First-principles data

CrAg3Se4 (P-43m, cubic), Cd atom occupying an Ag lattice site (Cd_Ag), 8.33% Cd by PBEsol+DMFT → largest lasting moment of a d shell in the paramagnet 2.193 μB, largest instantaneous moment of a d shell 2.719 μB
Hf2Sn(001) surface (I4/mmm, tetragonal), 9.6 Å film by vdW-DF-C09 (remark: doubtful: it includes the strain energy of another functional's geometry) → surface energy 2.99 J/m2
ScCo2ZnGe2 (P-3m1), Al substituting for Co, 1 in 12 by r2SCAN+rVV10 → density of states within about 0.4 eV of the Fermi level 0.625 states/eV per atom
Mo2VSe5Te (Cm, monoclinic), sheet, 1 layer by r2SCAN+D3(BJ) → energy of formation -0.59 eV/atom
titanium disulfide (I4_1/amd, tetragonal), Gd atom occupying a Ti lattice site (Gd_Ti), 1 in 8 by PBEsol → lattice constant c 9.870 Å, mean distance from the doped site to its 6 nearest neighbours 2.683 Å, change in volume per atom 6.580 %
Cu3Au-type TiPt3, Sc atom occupying a Pt lattice site (Sc_Pt), 3.7% Sc by HSE12s → density of states within about 0.4 eV of the Fermi level 0.431 states/eV per atom
Li3NdBi2 (P-3m1, trigonal) by HISS → net moment 0.56 μB/atom
CaTlSbCl6(11-20) surface (P312, trigonal), 3.5 Å film by HSEsol → theoretical smallest direct gap 3.256 eV
CrAl (Imma), (110) surface, 6.1 Å film by PBEsol+SOC (remark: doubtful) → density of states within about 0.2 eV of the Fermi level 0.655 states/eV per atom, largest spin moment on one atom 2.357 μB, largest orbital moment on one atom, in size 0.010 μB
NaLiCuF6(11-20) surface (P312, trigonal), 5.0 Å film by HSE06 → net moment 0.11 μB/atom
Rb2TcCl2Br4 (I4/mmm, tetragonal) by PBEsol → theoretical band gap 0.00 eV
Mg2PdGa3(10-10) surface (P6_3/mmc, hexagonal), 9.0 Å film by PBEsol → surface energy 0.79 J/m2
Ru2CoNi3Al6 (P3m1), neutral Al-on-Ru antisite (next to 8 Al, 3 Ni and 3 Ru), 48-atom cell by HSE06 → density of states within about 0.4 eV of the Fermi level 0.289 states/eV per atom
Mg5YAg6(001) surface (P2/m, monoclinic), 7.1 Å film by optB88-vdW (remark: doubtful) → density of states within about 0.2 eV of the Fermi level 0.576 states/eV per atom
Li2YO6I(11-20) surface (R-3, rhombohedral), 10.3 Å film by PBEsol → surface energy 1.35 J/m2
rutile vanadium dioxide(001) surface (P4_2/mnm, tetragonal), 7.0 Å film by MACE-MPA-0 (machine-learned potential) → surface energy 1.36 J/m2
Rb2MoBr5I (I4mm, tetragonal) by PBEsol+SOC → density of states within about 0.4 eV of the Fermi level 0.411 states/eV per atom, largest spin moment on one atom 1.661 μB, largest orbital moment on one atom, in size 0.134 μB
LaTiPt2Zn (I-4m2) by MACE-MPA-0 (machine-learned potential) → lowest optical phonon at the zone centre (negative if imaginary) 73.84 cm⁻¹
GdPdSb2 (P4/nmm), (100) surface, 8.8 Å film by PBEsol → work function 3.97 eV
CdI2-type SiS2 (P-3m1) by DD-RSH-CAM → theoretical widest gap near the Fermi level 2.543 eV, theoretical gap between filled and empty levels 2.543 eV
Ta3V3Si2 (R32, rhombohedral) by rev-vdW-DF2 → energy of formation -0.32 eV/atom
V8Au (I4/mmm), (110) surface, 12.5 Å film by r2SCAN → mean distance to the nearest neighbour 2.544 Å, distance between the film's outermost nuclei 10.70 Å, shortest distance between two atoms 2.444 Å
BaPd2P2 (Cmme, orthorhombic), Ni atom occupying a Pd lattice site (Ni_Pd) (4-fold site), 1 in 12 by PBEsol → substitution energy 0.38 eV
ordered Ti2CGe0.5Sn0.5 (P-6m2, hexagonal) by PBEsol → density of states within about 0.4 eV of the Fermi level 0.431 states/eV per atom
Ag2VAsO6 (P-1, triclinic), Ge atom occupying an As lattice site (Ge_As), 1 in 4 by HSE06 → theoretical widest gap near the Fermi level 2.211 eV, theoretical gap between filled and empty levels 0.414 eV, net spin moment of the cell 1 μB, largest spin moment on one atom 0.211 μB
Zr5S2(001) surface (C2/c, monoclinic), 6.4 Å film by r2SCAN → mean distance to the nearest neighbour 2.608 Å, distance between the film's outermost nuclei 5.322 Å, shortest distance between two atoms 2.576 Å
Ca3Bi2Sb(10-10) surface (P6_3/mcm, hexagonal), 14.3 Å film by r2SCAN → theoretical band gap 0.00 eV
Ti5NbC2N4 (P3m1, trigonal), neutral N vacancy defect (Vac_N) (site 2 of 4), 48-atom cell by r2SCAN → mean outward shift of the defect site's first shell of neighbours 0.006 Å, largest shift of a host atom 0.051 Å
Rh2Ga2Ge(10-10) surface (P-3m1, trigonal), 10.7 Å film by r2SCAN+D3(BJ)-ATM → work function 4.61 eV
YIn3Te4 (R-3m, rhombohedral), neutral In vacancy defect (Vac_In) (site 2 of 2), 32-atom cell by HSE06 → density of states within about 0.4 eV of the Fermi level 0.139 states/eV per atom
ZrNbMn4 (P-3m1), (10-10) surface, 8.3 Å film by r2SCAN → mean distance to the nearest neighbour 2.571 Å, distance between the film's outermost nuclei 7.411 Å, shortest distance between two atoms 2.303 Å
ordered CuIn0.5Al0.5SSe(100) surface (C2, monoclinic), 5.5 Å film by LDA → ionization energy 5.01 eV